First-principles data

Task: estimate the DFT (r2SCAN) result for Au7In3 in P-3c1.
Answer: imaginary part of the interband dielectric function at 0.5 eV 93, imaginary part of the interband dielectric function at 0.75 eV 51, imaginary part of the interband dielectric function at 1 eV 50, imaginary part of the interband dielectric function at 1.25 eV 42, imaginary part of the interband dielectric function at 1.5 eV 34 and imaginary part of the interband dielectric function at 2 eV 23

Q: What does DFT (r2SCAN) give for In₅Pt in I4/mcm?
A: The imaginary part of the interband dielectric function at 0.5 eV is 47, the imaginary part of the interband dielectric function at 0.75 eV is 66, the imaginary part of the interband dielectric function at 1 eV is 65, the imaginary part of the interband dielectric function at 1.25 eV is 59, the imaginary part of the interband dielectric function at 1.5 eV is 57 and the imaginary part of the interband dielectric function at 2 eV is 38.

Q: What does DFT (r2SCAN) give for Ir₂MgSi in P4/mmm?
A: The imaginary part of the interband dielectric function at 3 eV is 13 and the imaginary part of the interband dielectric function at 5 eV is 7.4.

Task: estimate the DFT (r2SCAN) result for Mg2Rh3Ge2 in R3m.
Answer: imaginary part of the interband dielectric function at 0.5 eV 51, imaginary part of the interband dielectric function at 0.75 eV 31, imaginary part of the interband dielectric function at 1 eV 19, imaginary part of the interband dielectric function at 1.25 eV 13, imaginary part of the interband dielectric function at 1.5 eV 22 and imaginary part of the interband dielectric function at 2 eV 18

Task: estimate the DFT (r2SCAN) result for AlZnZrSc in P4mm.
Answer: imaginary part of the interband dielectric function at 0.5 eV 40, imaginary part of the interband dielectric function at 0.75 eV 30, imaginary part of the interband dielectric function at 1 eV 24, imaginary part of the interband dielectric function at 1.25 eV 30, imaginary part of the interband dielectric function at 1.5 eV 30 and imaginary part of the interband dielectric function at 2 eV 27

Task: estimate the DFT (r2SCAN) result for In₅RuSc in P4/mmm.
Answer: imaginary part of the interband dielectric function at 3 eV 17 and imaginary part of the interband dielectric function at 5 eV 9.7

Q: What does DFT (r2SCAN) give for Y4Ag2AuAl in R-3m?
A: The imaginary part of the interband dielectric function at 0.5 eV is 69, the imaginary part of the interband dielectric function at 0.75 eV is 36, the imaginary part of the interband dielectric function at 1 eV is 21, the imaginary part of the interband dielectric function at 1.25 eV is 16, the imaginary part of the interband dielectric function at 1.5 eV is 13 and the imaginary part of the interband dielectric function at 2 eV is 11.

Task: estimate the DFT (r2SCAN) result for Cu₄CaAs₂ in P4₂/mnm.
Answer: imaginary part of the interband dielectric function at 3 eV 11 and imaginary part of the interband dielectric function at 5 eV 7.1